First-principles data

a-SiO₂ (4.1 OH/nm²), etch step (*O)2SiF2 + NH3(g) → (*O)SiF2(NH2) + *OH (NH3 breaking the Si-O back bond; once the site has reacted with 1 HF), cleavage of the 1.59 Å bond of the Si initially coordinated by F at 1.57 and 1.58 Å and O at 1.59 and 1.61 Å, cell area 1.45 nm² by r2SCAN+rVV10 (remark: one patch of a glass that a learned potential made; one site of one small amorphous model; other bonds change too; the saddle covers only part of the step; the surface is metastable, as it has a lower form; charges from the smooth valence density) -> Bader charge of the reacting Si atom at the transition state 3.24 e, Bader charge of the reacting O atom at the transition state -1.53 e, Bader charge of the reacting N atom at the transition state -1.60 e, Bader charge of the reacting H atom at the transition state 0.55 e
a-Si₃N₄ with 4.3 NH₂/nm² and 4.3 NH/nm², reaction [CHO2]* + Hf(NMe2)4 → NMe2* + [CHO2]Hf(NMe2)3 (Hf(NMe2)4 = tetrakis(dimethylamido)hafnium) at a full inhibitor layer of HCOOH (bound by HCOOH + NH2* → CHO2* + NH3; 4.3 per nm²), less one molecule per cell,, in-plane cell area 1.16 nm² by r2SCAN+rVV10 (remark: an unconfirmed saddle; one patch of a glass that a learned potential made; the slab has a lower form) -> Bader charge of the reacting Si atom at the transition state 3.17 e, Bader charge of the reacting O atom at the transition state -1.43 e, Bader charge of the reacting Hf atom at the transition state 2.46 e, Bader charge of the reacting N atom at the transition state -1.23 e